| crystal | case | functional | remark | core-level Zr 3d5/2 binding energy (from the vacuum level of the adsorbate-free surface, calibrated to one measured line) [eV] |
|---|---|---|---|---|
| (-111)-oriented monoclinic ZrO2 after surface hydroxylation (4.5 × 10¹⁴ OH/cm² in bridging sites) | surface Zr atom (bonded to 6 O, and to F of the adsorbate; 1.6 Å below the adsorbate-free surface's top heavy atom) beside intact adsorbed XeF2, adsorption density 0.75 nm⁻² | r2SCAN ΔSCF on r2SCAN+rVV10 geometries | its lab check passed, but had no case like this; its calibration, in a metal, may not carry over; at best metastable, as a reacted form is lower; less sure for a transition metal in a compound | 185.95 |